First-principles data

The (20-1) surface of SnAg2SrSe2S2 (#5) (half a plane of Sr termination above S, from the bulk band edges) was studied in r2SCAN+rVV10, where its ionisation energy equals 3.41 eV.
Within r²SCAN, the (100) surface of B2 ScRh (Pm-3m) (ending in half a plane of Rh over Sc) is found to have a specific surface energy of 2.11 J m-2.